First-principles data

crystal	symmetry	case	functional	remark	result	measured
Cs2AgCoI4Cl2	C2/m	-	PBEsol	doubtful	hole mass (harmonic mean over directions) 1.775 m_e	-
NaLi2Nb3Rh3In3	Imm2	-	PBEsol	-	formation energy -0.2 eV per atom	-
GdNbO4	C2/c	Pt atom occupying a Nb lattice site, on 1 of 4 sublattice sites	PBEsol	-	net spin moment of the cell 29 μB; largest spin moment on one atom 6.875 μB	-
W3Si5C8	Cm	neutral Si-on-C antisite defect (site 4 of 8), simulation box of 32 atoms	vdW-DF	-	density of states within about 0.4 eV of the Fermi level 0.226 states/eV per atom	-
Hf3TaPt4Si4	Pm	-	PBEsol	-	formation energy -1.1 eV per atom	-
Co3Si	P6_3/mmc	-	BEEF-vdW	-	density of states within about 0.4 eV of the Fermi level 1.402 states/eV per atom	-
Ta4NbW3Ir2	Amm2	-	rMS-RPBEl	doubtful: it includes the strain energy of another functional's geometry	formation energy -0.3 eV per atom	-
BaZn2Al5	Immm	-	PBEsol	without LO-TO splitting	highest zone-center phonon frequency 357 cm⁻¹	-
Hf6PtAl2	P-62m	neutral Hf vacancy (12-fold site), 27-site supercell, all Δμ = 0 relative to the elemental phases	r2SCAN	-	formation energy 3.1 eV	-
Ag2Al2Se3Te	C2	Co substituting for Al, 12.5% Co	rMS-RPBEl	-	net spin moment of the cell 2 μB; largest spin moment on one atom 2.143 μB	-
Ti2MoNi9	P4/mmm	Ag atom occupying a Ni lattice site (site 3 of 4), on 1 of 36 sublattice sites	r2SCAN	-	density of states within about 0.4 eV of the Fermi level 0.805 states/eV per atom; spin polarisation near the Fermi level 39.26 %; net spin moment of the cell 9.638 μB; largest spin moment on one atom 1.029 μB	-
TaNb3Se8	P-3m1	-	r2SCAN+D3(BJ)	-	density 6.881 g/cm³; mean distance to the nearest neighbour 2.593 Å; lattice constant a 6.969 Å; lattice constant c 6.262 Å; mean distance from Ta to its 6 nearest neighbours 2.587 Å; mean distance from Nb to its 6 nearest neighbours 2.600 Å	-
ZrTiGe2O8	Cm	-	HSE06	-	computed widest gap near the Fermi level 4.588 eV; computed gap between filled and empty levels 4.588 eV	-
(11-20) SnC surface	R-3m	film 7.1 angstroms in thickness	LDA	-	work function 4.4 eV	-
RhCo	I4_1/amd	-	r2SCAN+rVV10	-	density of states within about 0.2 eV of the Fermi level 0.789 states/eV per atom; mean Fermi velocity 3.585 10⁵ m/s; spin polarisation near the Fermi level -52.40 %; largest spin moment on one atom 2.184 μB	-
(10-10) Mg3RhAg2 surface	P-3m1	film 7.8 angstroms in thickness	HISS	-	computed band gap 0.0 eV	-
(11-20) HgSbAs surface	R3m	film 3.9 angstroms in thickness	TM	doubtful: it includes the strain energy of another functional's geometry	surface energy 0.4 J/m²	-
Au2Zn3Sn2	P6_3/mmc	neutral Au interstitial, 42-site supercell, all Δμ = 0 relative to the elemental phases	SevenNet-l3i5 (machine-learned potential)	doubtful: a label or description may not fit the structure that was computed	formation energy 0.3 eV	-
güggenite (MgCu2O3)	-	-	LDA	doubtful: it includes the strain energy of another functional's geometry	formation energy -1.5 eV per atom	-
Na4Lu4SeS7	R3m	-	PET-OMAD-S (machine-learned potential)	-	formation energy -1.7 eV per atom	-
NiFe2Se4	C2/m	(001) surface, 5.2 Å film	PET-OMat-S (machine-learned potential)	-	surface energy 0.4 J/m²	-
Ca2Bi2O7	Imma	Mo substituting for Bi (site 2 of 2), 1 in 8	HSE06	-	computed widest gap near the Fermi level 2.020 eV; computed gap between filled and empty levels 0.000 eV	-
Hg3ZnSeTe3	Pmm2	-	PBEsol	-	lattice constant a 4.458 Å; lattice constant b 8.919 Å; lattice constant c 6.322 Å; density 7.458 g/cm³; mean distance to the nearest neighbour 2.653 Å; mean distance from Hg to its 4 nearest neighbours 2.766 Å	-
Zr3NbSe8	R-3m	sheet, 2 layers	LDA	-	density of states within about 0.2 eV of the Fermi level 0.384 states/eV per atom	-
ScCuIn	P63/mmc	(11-20) surface, 6.7 Å film	HISS	doubtful: it includes the strain energy of another functional's geometry	surface energy 1.5 J/m²	-
GaP	P42/mnm	(001) surface, 7.7 Å film	HSE06	-	surface energy 0.8 J/m²	GaP (F-43m): surface energy = 1.5 J/m² (single crystal, (110) face, indentation bend fracture)
Co3AlCu3	Cm	-	v2-sregTM	-	net magnetic moment 0.7 μB per atom	-
Si2GeSn	Fmm2	(110) surface, 13.0 Å film, hydrogen-capped	HISS	-	electron affinity 3.7 eV	-
W3Mo2S5Se5	Cm	two-dimensional structure, 2 layers thick	HSE06+D3(BJ)	doubtful	ionization potential 5.4 eV	-
Y2AuZn	Fm-3m	(110) surface, 10.0 Å film	PBEsol	-	work function 3.5 eV	-
Sn5Ge6Si5	P3m1	neutral Ge vacancy (site 1 of 6), simulation box of 64 atoms	BEEF-vdW	-	density of states within about 0.4 eV of the Fermi level 0.155 states/eV per atom	-
(001) BaHfSe3 surface	Cmcm	film 7.8 angstroms in thickness	BEEF-vdW	-	ionization potential 4.7 eV	-